Compound; Symmetry; System; Method; Remark; Result
Ba₃Hf₂ZrO₉; P3̄m1, trigonal; neutral V_{O} (next to 1 Hf and 1 Zr), 45-atom cell, chemical potentials of the pure elements; r2SCAN; -; defect formation energy 7.07 eV
FeCo₂NiB₄; Pm, monoclinic; Cr_{Fe}, 1 out of 4; HSE06; -; substitution energy 0.24 eV
Pd₈AuSn₂; Immm, orthorhombic; -; LDA; -; density of states within about 0.4 eV of the Fermi level 0.455 states/eV per atom
CsH₄AlO₂F₄; C2/c, monoclinic; -; LDA; -; "calculated widest gap near the Fermi level 6.168 eV; calculated gap between filled and empty levels 6.168 eV"
Mn₂Fe; C2/c, monoclinic; -; MEAM (force field); -; volume 12.2 Å³/atom
Ti₂Pt₂Pd(100) surface; P4/mbm, tetragonal; 10.9 Å thick layer; LDA; -; work function 4.27 eV
BaCo₂B₂; I4/mmm, tetragonal; neutral Cᵢ, 25-atom cell, chemical potentials of the pure elements; PBEsol; -; defect formation energy 0.84 eV
Hf₅N₄(101) surface; I4/m, tetragonal; 11.5 Å thick layer; r2SCAN; -; density of states within about 0.2 eV of the Fermi level 0.437 states/eV per atom
Mo₂VSnS₈; Imm2, orthorhombic; -; LDA; -; net moment 0.06 μB/atom
trizinc diantimonide; P1̄, triclinic; -; LDA; -; density of states within about 0.4 eV of the Fermi level 0.075 states/eV per atom
AuAsTe(001) surface; C2/m, monoclinic; 13.1 Å thick layer; PBEsol; -; surface energy 0.28 J/m2
Mg₃HfAu₄(110) surface; P4/mmm, tetragonal; 9.1 Å thick layer; PET-OMAD-S (machine-learned potential); -; surface energy 1.05 J/m2
indium(II) telluride-II; -; Sb_{In}, doped with 3.7% antimony; r2SCAN; doubtful: the k-mesh, or the interpolation on it, may be too coarse; density of states within about 0.4 eV of the Fermi level 0.474 states/eV per atom
TiSn₂; Fddd, orthorhombic; neutral V_{Sn} (4-fold site), 36-atom simulation cell, Ti-rich chemical potentials; LDA; doubtful: it includes the strain energy of another functional's geometry; defect formation energy 2.07 eV
TiRu2Al; P4/mmm; (110) surface, 6.4 Å film; r2SCAN; -; density of states within about 0.2 eV of the Fermi level 0.803 states/eV per atom
YbZnPb; P6₃mc, hexagonal; -; r2SCAN; -; volume 24.1 Å³/atom
Fe₆SiGe; P4/mmm, tetragonal; -; MS2; doubtful: the cells may be in different spin or electronic states, so their differences needn't come from the stated change; volume 10.8 Å³/atom
Mg₂RhSi; P6₃/mmc, hexagonal; -; MACE-MPA-0 (machine-learned potential); -; volume 16.9 Å³/atom
Ca₈Mg₂Rh(001) surface; C2/m, monoclinic; 20.1 Å thick layer; r2SCAN; -; work function 2.87 eV
Ni9SiSb2; P4/mmm; neutral Sb vacancy, 48-atom cell; PBEsol; -; density of states within about 0.4 eV of the Fermi level 0.724 states/eV per atom
Hf₂PSe(112̄0) surface; R3m, rhombohedral; 5.4 Å thick layer; r²SCAN+rVV10; -; work function 3.75 eV
Ba₃Ta₄O₁₂; Im3̄m, cubic; S_{O}, doped with 4.17% sulfur; r2SCAN; -; density of states within about 0.4 eV of the Fermi level 0.186 states/eV per atom
lautite (CuAsS); -; Mn_{Cu}, 1 out of 8; PBEsol; -; substitution energy 0.58 eV
V₃CoNi₂Si₃(112̄0) surface; P3m1, trigonal; 3.7 Å thick layer; r2SCAN; doubtful; surface energy 1.82 J/m2